First-principles data

When HfTiTa₄Nb₂C₈ (space group P-1) is calculated with SevenNet-l3i5 (machine-learned potential), the bulk modulus is 294 GPa.